First-principles data

With r2SCAN+rVV10, we obtain for Li4Sn in R-3m a B0 of 26 GPa.

With r2SCAN+rVV10, we obtain for Hf4In2C3Sb2 in P-3m1 a ΔHf of -0.73 eV per atom.

With DFT-HSE06, we obtain for TiNi₆O₈ in Cmcm, no. 63 a ΔHf of -1.80 eV per atom.

Calculations on the (010) Ti₃CO₂ surface in Fddd, no. 70 with the study of adsorption in BEEF-vdW (on RPBE's structures) yield a BEEF-vdW ensemble uncertainty in the H adsorption energy of 0.15 eV, a BEEF-vdW ensemble uncertainty in the N adsorption energy of 0.09 eV and a Bayesian error estimate (BEEF-vdW) for the difference in hydrogen and nitrogen adsorption energies of 0.15 eV.

With DFT-r2SCAN, we obtain for Ta₉S₅ in Aem2, no. 39 an atomic volume of 17.8 Å³/atom.

With DFT-r2SCAN, we obtain for the (102) ZrAsP surface in Pnma, no. 62 a specific surface energy of 1.23 J/m^2.

With DD-r2SCANH with spin-orbit coupling, we obtain for Sr₃Ge₂Sb₄ in P2₁/c, no. 14 a computed energy band gap of 0.89 eV.

With r2SCAN, from the Fermi surface, we obtain for Ni2ZrSn in Fm-3m a ⟨ωp⟩ of 4.00 eV.

With DFT-r2SCAN, we obtain for Ca2GaSb(BO3)4 in P-1 a magnetic moment of 0.00 Bohr magnetons per atom.

Calculations on K2LaSb3O10 in P23 with r2SCAN+U yield a theoretical density of 5.49 g/cm^3 and an E_hull (compound itself excluded from the hull) of 33 meV per atom.

With r2SCAN+rVV10, we obtain for Ir₃OsMo₃ in P6₃/m, no. 176 a magnetic moment of 0.00 Bohr magnetons per atom.

With r2SCAN+rVV10, we obtain for Cs₃SeS₄ in C2, no. 5 a magnetic moment of 0.00 Bohr magnetons per atom.

Calculations on TiGe₅₃ in F4̄3m, no. 216 with r2SCANh yield a computed energy band gap of 0.98 eV.

Calculations on Ag₄Na₂₀Ge₈PoSe₂₇ in P1, no. 1 with HSEsol yield a magnetic moment of 0.00 Bohr magnetons per atom.

With DFT-r2SCAN, we obtain for the (101̄1) IrRe₃ surface in P6₃/mmc, no. 194 a specific surface energy of 3.65 J/m^2.

With r2SCAN+rVV10, we obtain for the (311) In₆Pd₄RhLi₅ surface in F4̄3m, no. 216 a specific surface energy of 1.13 J/m^2.